Relaxed structures from a DFT study of As on In's site at the In core of the 30° Shockley partial in InP (F-43m)

They can include metastable forms and reference structures, such as a clean host or a free molecule. Learned potentials proposed many of the starting structures, and made any amorphous part.

The defect in the dipole's cell (AsIn287P288), relaxed in r2SCAN:
576
Lattice="22.3452 -20.4671 0.9988 21.172 20.4671 -0.9253 0 0 16.707" pbc="T T T"
P 13.007 9.791 -0.405
In 27.549 7.217 -0.256
P 27.512 9.774 -0.257
In 15.436 10.632 -0.274
In 29.907 10.641 -0.341
P 17.895 6.389 -0.227
P 25.142 6.372 -0.196
In 20.315 7.227 -0.191
P 20.285 9.782 -0.206
In 22.698 10.628 -0.202
P 15.468 13.193 -0.248
P 22.699 13.184 -0.162
In 17.892 14.043 -0.171
In 25.105 14.035 -0.198
In 25.218 3.816 -0.135
P 17.966 16.601 -0.077
P 25.13 16.59 -0.113
In 20.389 17.47 -0.055
In 15.86 0.443 0.034
In 22.94 0.412 0.023
P 13.523 -0.48 0.141
In 27.995 -2.983 0.235
In 13.549 -3.036 0.294
P 30.53 -7.228 0.392
P 32.976 -3.741 0.369
In 11.175 -6.568 0.485
In 32.95 -6.32 0.484
P 11.226 -4.051 0.495
P 8.736 -7.283 0.621
In 6.346 -3.007 0.739
In 35.417 -2.926 0.849
P 6.395 -0.443 0.873
In 4.062 0.47 0.995
P 42.964 -0.439 1.101
In 40.569 0.426 1.168
P 4.408 3.005 1.248
P 35.62 -0.394 1.28
In 6.86 3.834 1.308
P 6.923 6.39 1.425
In 35.927 3.886 1.519
P 9.977 -0.636 1.631
P 35.97 6.438 1.558
In 9.361 7.208 1.619
P 11.893 2.921 1.719
P 33.521 3.128 1.69
In 31.146 7.285 1.703
P 31.129 9.832 1.731
In 11.797 10.675 1.665
In 14.303 3.827 1.845
P 14.245 6.384 1.764
P 28.762 6.385 1.827
P 16.655 9.787 1.825
In 26.311 10.625 1.839
In 28.826 3.824 1.888
P 21.524 6.376 1.904
In 16.67 7.229 1.852
In 23.936 7.222 1.893
P 23.903 9.779 1.883
In 19.075 10.633 1.881
P 19.092 13.191 1.92
P 26.305 13.182 1.876
In 21.507 14.045 1.936
P 31.264 -0.454 1.979
P 19.183 2.975 1.953
P 26.426 2.967 1.957
In 21.597 3.821 1.968
P 21.567 16.603 2.03
In 23.977 17.469 2.001
P 24.175 -0.445 2.109
In 12.246 0.41 2.145
In 19.347 0.426 2.133
In 26.575 0.413 2.071
P 16.946 -0.427 2.185
P 19.531 -17.481 2.298
In 21.937 -16.617 2.251
P 22.008 -14.057 2.336
In 24.426 -13.211 2.347
In 21.996 -6.406 2.334
P 21.93 -3.847 2.258
In 17.101 -2.98 2.299
In 24.341 -2.997 2.269
In 33.508 0.661 2.332
In 17.201 -13.192 2.397
P 24.463 -10.654 2.384
P 17.205 -10.638 2.424
In 19.615 -9.792 2.372
In 26.878 -9.809 2.429
P 26.857 -7.251 2.388
P 19.581 -7.237 2.354
In 14.751 -6.404 2.448
P 14.708 -3.847 2.409
P 29.233 -3.839 2.357
In 31.653 -2.95 2.394
In 29.28 -6.395 2.461
In 9.963 -3.101 2.477
P 31.73 -10.684 2.564
In 12.374 -9.82 2.567
P 12.355 -7.269 2.609
P 34.164 -7.217 2.6
In 7.532 -6.436 2.717
In 36.599 -6.398 2.828
P 7.56 -3.884 2.777
In 7.826 0.43 2.803
P 36.66 -3.839 2.92
In 39.106 -3.007 3.018
P 2.976 -0.438 3.102
P 39.372 -0.458 3.237
In 0.587 0.436 3.163
In 36.981 0.374 3.35
P 8.136 2.93 3.38
P 37.099 2.959 3.571
In 10.593 3.727 3.746
P 10.585 6.31 3.73
In 34.774 7.268 3.664
In 32.379 3.986 3.806
P 32.344 6.515 3.795
In 13.002 7.215 3.835
P 13.007 9.788 3.773
In 29.925 10.657 3.831
In 27.556 7.235 3.917
P 27.524 9.792 3.918
In 15.432 10.638 3.903
P 15.456 13.201 3.929
P 15.526 2.971 3.97
P 30.035 2.967 3.964
In 17.954 3.818 4.027
In 25.218 3.821 4.037
P 17.888 6.375 3.952
P 25.151 6.378 3.978
In 20.308 7.222 3.987
P 20.287 9.78 3.97
In 22.701 10.632 3.975
P 22.715 13.192 4.013
In 17.881 14.043 4.011
In 25.124 14.051 3.978
In 30.122 0.387 4.106
P 22.815 2.969 4.063
P 17.945 16.6 4.113
P 25.191 16.613 4.061
In 20.365 17.465 4.127
P 27.731 -0.453 4.197
P 20.582 -0.44 4.206
In 15.661 0.426 4.236
In 22.976 0.417 4.188
P 23.132 -17.473 4.337
In 25.553 -16.614 4.346
In 20.722 -2.993 4.342
In 18.318 -16.628 4.396
P 25.632 -14.058 4.44
In 20.796 -13.21 4.431
P 23.211 -7.246 4.433
In 18.377 -6.395 4.448
P 18.318 -3.841 4.379
P 25.564 -3.847 4.378
In 27.984 -2.995 4.419
P 13.222 -0.435 4.371
P 18.389 -14.065 4.473
In 28.056 -13.209 4.506
P 20.816 -10.65 4.459
P 28.103 -10.648 4.528
In 16.001 -9.8 4.524
In 23.232 -9.803 4.458
P 15.975 -7.248 4.518
In 25.63 -6.402 4.464
P 32.991 -3.728 4.543
In 13.475 -2.986 4.476
P 13.601 -10.655 4.622
In 30.528 -9.795 4.637
P 30.535 -7.222 4.569
In 11.113 -6.359 4.671
In 32.955 -6.311 4.659
P 11.057 -3.767 4.689
P 8.732 -7.257 4.796
In 6.434 -3 4.907
In 35.458 -2.969 5.02
P 6.74 -0.44 4.996
In 4.294 0.426 5.138
In 33.595 0.653 5.131
P 42.883 -0.443 5.292
In 40.493 0.428 5.372
P 4.448 2.98 5.417
P 35.842 -0.471 5.483
In 6.885 3.816 5.467
P 6.936 6.378 5.589
In 35.953 3.895 5.677
P 35.978 6.444 5.741
In 9.366 7.207 5.789
In 11.8 10.676 5.843
P 11.841 2.889 5.926
P 33.565 3.105 5.862
P 14.23 6.361 5.946
In 31.139 7.297 5.901
P 31.126 9.841 5.912
In 14.274 3.797 6.033
In 28.814 3.83 6.03
P 28.756 6.39 6
In 16.658 7.218 6.027
P 16.65 9.778 5.998
In 26.31 10.619 6.015
P 19.191 2.975 6.127
P 26.417 2.969 6.131
In 21.603 3.82 6.143
P 21.527 6.375 6.079
In 23.938 7.22 6.066
P 23.902 9.776 6.059
In 19.072 10.627 6.056
P 19.095 13.185 6.092
P 26.298 13.174 6.058
In 21.509 14.044 6.107
P 31.47 -0.382 6.181
P 21.574 16.602 6.194
In 23.983 17.477 6.159
P 16.968 -0.437 6.281
P 24.148 -0.447 6.301
In 19.364 0.424 6.266
In 26.538 0.415 6.272
In 21.922 -16.615 6.43
P 21.925 -3.84 6.447
P 19.513 -17.48 6.476
P 22.002 -14.057 6.513
In 24.416 -13.199 6.522
P 19.582 -7.237 6.541
In 21.994 -6.395 6.518
P 14.71 -3.857 6.535
P 29.26 -3.816 6.53
In 17.102 -2.989 6.454
In 24.338 -2.996 6.452
In 17.207 -13.189 6.574
P 17.204 -10.635 6.61
P 24.448 -10.642 6.553
In 19.612 -9.793 6.553
In 26.871 -9.799 6.601
P 26.868 -7.238 6.563
In 14.757 -6.413 6.604
In 29.292 -6.378 6.637
In 31.683 -2.906 6.569
In 12.104 0.405 6.566
P 31.735 -10.686 6.742
In 12.374 -9.825 6.702
P 12.358 -7.276 6.698
P 34.162 -7.217 6.777
In 7.526 -6.451 6.905
In 9.926 -3.099 6.917
In 36.596 -6.4 7.018
P 7.528 -3.904 6.998
P 36.647 -3.844 7.128
In 39.086 -2.993 7.208
P 3.006 -0.428 7.191
In 7.681 0.446 7.23
In 0.61 0.436 7.279
P 39.312 -0.441 7.462
In 36.919 0.453 7.605
P 8.092 2.965 7.584
P 9.933 -0.626 7.742
P 37.1 3.009 7.762
In 34.761 7.28 7.84
In 10.562 3.746 7.944
P 10.576 6.324 7.91
In 32.365 3.903 7.953
P 32.352 6.457 7.961
In 12.998 7.219 8.012
P 13.009 9.791 7.951
In 29.906 10.642 8.012
P 15.555 2.977 8.143
P 29.999 3.001 8.129
P 17.895 6.389 8.126
In 27.549 7.217 8.098
P 20.285 9.782 8.147
P 27.512 9.774 8.097
In 15.437 10.632 8.08
P 15.468 13.193 8.105
In 30.178 0.453 8.211
P 22.811 2.966 8.244
In 17.969 3.837 8.197
In 25.218 3.817 8.218
P 25.142 6.372 8.158
In 20.315 7.227 8.162
In 22.698 10.628 8.151
P 22.699 13.184 8.192
In 17.892 14.043 8.183
In 25.105 14.034 8.156
P 25.13 16.59 8.24
P 27.784 -0.435 8.343
P 17.966 16.6 8.277
In 20.389 17.47 8.299
P 20.534 -0.433 8.392
In 15.86 0.443 8.387
In 22.94 0.413 8.376
P 23.139 -17.474 8.502
In 25.561 -16.614 8.502
In 20.702 -2.985 8.521
P 13.523 -0.48 8.494
In 18.33 -16.619 8.582
P 25.632 -14.057 8.604
In 20.799 -13.205 8.609
P 20.819 -10.646 8.637
In 23.233 -9.799 8.639
P 23.216 -7.241 8.61
In 18.362 -6.39 8.626
In 25.634 -6.395 8.637
P 18.294 -3.833 8.558
P 25.577 -3.838 8.552
In 13.549 -3.035 8.647
In 27.998 -2.98 8.588
P 18.393 -14.058 8.653
In 28.061 -13.221 8.671
P 28.093 -10.656 8.697
In 15.984 -9.795 8.702
P 15.954 -7.238 8.699
P 30.53 -7.228 8.746
P 32.976 -3.741 8.722
P 13.574 -10.629 8.799
In 30.519 -9.801 8.807
In 11.175 -6.567 8.838
In 32.95 -6.32 8.837
P 11.226 -4.051 8.848
P 8.736 -7.283 8.974
In 6.346 -3.007 9.093
In 35.417 -2.926 9.203
P 6.394 -0.443 9.227
In 4.061 0.47 9.349
P 42.964 -0.439 9.455
In 40.569 0.425 9.522
P 35.62 -0.394 9.634
P 4.408 3.005 9.603
In 6.859 3.835 9.662
P 6.921 6.391 9.779
In 35.926 3.886 9.872
P 35.968 6.438 9.912
P 9.977 -0.636 9.985
P 33.521 3.127 10.043
In 9.36 7.208 9.973
In 11.796 10.674 10.02
P 11.894 2.921 10.073
P 14.245 6.384 10.118
In 31.145 7.285 10.056
P 31.128 9.832 10.084
In 14.303 3.827 10.198
In 28.826 3.824 10.242
P 28.762 6.385 10.181
In 16.67 7.229 10.205
In 23.937 7.222 10.247
P 16.655 9.787 10.179
P 23.904 9.779 10.237
In 19.076 10.633 10.235
In 26.311 10.625 10.193
P 26.305 13.182 10.229
P 31.264 -0.454 10.332
P 19.183 2.977 10.306
P 26.427 2.968 10.31
In 21.597 3.821 10.322
P 21.525 6.376 10.257
P 19.093 13.191 10.274
In 21.507 14.045 10.29
In 26.576 0.414 10.424
P 21.567 16.603 10.383
In 23.977 17.469 10.355
P 16.946 -0.426 10.538
P 24.175 -0.442 10.462
In 12.246 0.41 10.498
In 19.346 0.428 10.486
In 21.936 -16.619 10.604
P 21.928 -3.836 10.614
In 24.342 -2.992 10.622
P 19.53 -17.482 10.652
P 22.007 -14.061 10.688
In 24.422 -13.209 10.699
P 24.444 -10.65 10.732
In 19.607 -9.793 10.724
P 19.582 -7.237 10.709
P 26.857 -7.248 10.738
In 21.994 -6.39 10.687
P 29.233 -3.839 10.71
In 17.101 -2.98 10.651
In 31.653 -2.951 10.747
In 33.509 0.66 10.686
In 17.199 -13.193 10.75
P 17.2 -10.638 10.778
In 26.865 -9.807 10.776
In 14.75 -6.404 10.8
In 29.279 -6.395 10.814
P 14.708 -3.847 10.762
In 9.963 -3.101 10.831
P 31.728 -10.684 10.919
In 12.372 -9.82 10.919
P 12.355 -7.269 10.962
P 34.164 -7.218 10.954
In 7.532 -6.436 11.071
P 7.56 -3.884 11.13
In 36.599 -6.398 11.181
In 7.826 0.43 11.156
P 36.659 -3.839 11.273
In 39.106 -3.008 11.372
P 2.975 -0.438 11.456
In 0.587 0.436 11.517
P 39.371 -0.459 11.591
In 36.98 0.374 11.703
P 8.136 2.93 11.733
P 37.098 2.959 11.925
In 34.773 7.267 12.018
In 10.594 3.726 12.1
P 10.586 6.31 12.083
P 32.343 6.514 12.149
P 13.007 9.788 12.127
In 32.379 3.985 12.159
In 13.002 7.215 12.188
In 29.925 10.657 12.185
P 15.527 2.971 12.324
P 30.035 2.967 12.317
P 17.888 6.375 12.306
P 25.151 6.379 12.332
In 20.308 7.222 12.341
In 27.556 7.235 12.27
P 20.287 9.78 12.324
P 27.524 9.792 12.272
In 15.432 10.638 12.257
In 22.701 10.632 12.329
P 15.456 13.201 12.283
In 25.124 14.051 12.332
P 22.815 2.97 12.417
In 17.954 3.818 12.381
In 25.218 3.822 12.391
P 22.715 13.192 12.367
In 17.881 14.042 12.364
P 25.191 16.613 12.415
In 22.976 0.418 12.542
In 30.122 0.387 12.46
P 17.944 16.6 12.467
In 20.365 17.465 12.48
P 27.732 -0.452 12.551
P 20.581 -0.435 12.559
In 15.661 0.426 12.59
P 23.132 -17.472 12.691
In 18.317 -16.629 12.749
In 25.551 -16.608 12.698
P 18.317 -3.838 12.732
P 25.564 -3.845 12.731
In 20.719 -2.986 12.698
P 13.222 -0.435 12.724
P 18.387 -14.065 12.827
P 25.626 -14.049 12.796
In 20.794 -13.211 12.78
P 20.808 -10.65 12.811
In 23.218 -9.794 12.811
P 23.208 -7.239 12.784
In 18.374 -6.392 12.798
In 25.629 -6.4 12.812
In 13.475 -2.987 12.829
In 27.984 -2.994 12.772
In 28.052 -13.207 12.859
P 28.086 -10.645 12.879
In 15.996 -9.8 12.877
P 15.973 -7.247 12.871
P 30.534 -7.223 12.922
P 32.991 -3.729 12.896
P 13.598 -10.656 12.974
In 30.517 -9.796 12.986
In 11.113 -6.359 13.025
In 32.954 -6.312 13.013
P 11.057 -3.767 13.042
P 8.732 -7.256 13.15
In 6.434 -2.999 13.261
P 6.739 -0.439 13.35
In 35.458 -2.969 13.374
In 4.294 0.429 13.491
In 33.595 0.653 13.485
P 42.883 -0.442 13.646
In 40.493 0.429 13.725
P 35.841 -0.471 13.837
P 4.446 2.984 13.768
In 6.885 3.817 13.819
P 6.935 6.379 13.94
In 35.952 3.894 14.031
P 35.978 6.444 14.094
In 9.366 7.207 14.141
P 33.565 3.104 14.216
In 11.796 10.676 14.194
P 11.842 2.888 14.28
P 14.231 6.361 14.3
In 31.139 7.296 14.255
P 31.126 9.84 14.266
In 14.274 3.797 14.387
In 28.814 3.83 14.384
P 21.527 6.375 14.433
P 28.756 6.39 14.353
In 16.658 7.218 14.38
In 23.939 7.22 14.42
P 16.65 9.778 14.351
P 23.902 9.776 14.413
In 19.072 10.627 14.409
In 26.31 10.619 14.369
P 19.095 13.185 14.445
P 26.298 13.174 14.412
P 31.47 -0.382 14.535
P 19.191 2.975 14.481
P 26.417 2.969 14.484
In 21.603 3.82 14.498
In 21.509 14.044 14.46
P 21.575 16.603 14.547
In 23.984 17.478 14.512
P 16.968 -0.436 14.635
In 19.363 0.425 14.622
In 26.538 0.414 14.625
P 24.148 -0.448 14.655
P 19.513 -17.479 14.829
In 21.922 -16.615 14.784
P 21.923 -3.838 14.8
In 17.101 -2.988 14.808
In 24.337 -2.998 14.806
P 21.998 -14.055 14.864
In 17.207 -13.188 14.929
In 24.409 -13.193 14.884
P 24.43 -10.627 14.915
In 19.605 -9.788 14.9
P 19.576 -7.234 14.893
P 26.867 -7.235 14.912
In 21.987 -6.394 14.864
P 14.709 -3.857 14.888
P 29.259 -3.815 14.883
In 31.682 -2.906 14.923
In 12.105 0.405 14.919
P 17.198 -10.634 14.962
In 26.865 -9.792 14.962
In 14.756 -6.412 14.958
In 29.294 -6.377 14.99
P 31.73 -10.685 15.091
In 12.373 -9.826 15.056
P 12.358 -7.276 15.052
P 34.162 -7.217 15.13
In 7.526 -6.451 15.259
In 9.927 -3.099 15.271
In 36.596 -6.401 15.371
P 7.528 -3.904 15.351
P 36.647 -3.844 15.481
P 3.007 -0.426 15.544
In 39.086 -2.993 15.561
In 0.61 0.437 15.632
In 7.681 0.447 15.584
P 39.312 -0.441 15.815
P 8.092 2.966 15.936
In 36.919 0.453 15.959
P 9.934 -0.626 16.096
P 37.1 3.009 16.115
In 34.761 7.281 16.194
In 10.562 3.746 16.297
In 32.365 3.902 16.307
P 10.576 6.325 16.262
P 32.353 6.457 16.315
In 12.998 7.219 16.365
P 15.556 2.976 16.497
P 29.998 3 16.482
In 30.177 0.452 16.564
P 22.811 2.965 16.598
In 17.969 3.837 16.551
P 20.534 -0.434 16.746
P 27.783 -0.437 16.697
P 23.139 -17.473 16.856
In 18.33 -16.616 16.936
In 25.561 -16.613 16.854
P 23.211 -7.261 16.95
P 18.294 -3.831 16.912
P 25.574 -3.847 16.906
In 20.702 -2.986 16.876
P 18.396 -14.055 17.007
P 25.634 -14.054 16.956
In 20.805 -13.2 16.963
In 28.064 -13.222 17.024
P 28.093 -10.658 17.05
P 20.825 -10.636 16.98
As 23.231 -9.799 16.992
In 18.359 -6.387 16.98
In 25.635 -6.407 16.991
In 15.984 -9.795 17.058
P 15.953 -7.238 17.053
P 13.574 -10.629 17.153
In 30.52 -9.801 17.16
